Computed values

Formula	Case	Functional	Remark	Enthalpy change of the reaction at 298 K [eV]
the reaction 2 Ni(acac)2(g) + 8 Al(CH3)2Cl(g) → Ni2Al3(s) + 4 Al(acac)Cl2(g) + Al(CH3)3(g) + 13 CH3(g)	acac: acetylacetonate	ωB97M(2) with measured sublimation enthalpies and rev-vdW-DF2's formation energy of the solid	the same calculation in ωB97M-V missed its lab check	11.87